compound  theory  result
3C-SiC NV⁻ colour centre with Sn+Sn+Sn in side positions and strain components of (+2, +2, −2)%  Ours   (PBE, 216 sites)  zero-field splitting D 1026 MHz; isotropic ¹³C HFCC at C1 75.1 MHz; anisotropic component b of the hyperfine interaction with ¹³C at C1 20.7 MHz
NV (q = −1) in diamond in the strain state (+0.2%, +2%, 0%)  PBE spin-spin tensor  zero-field splitting D 2835 MHz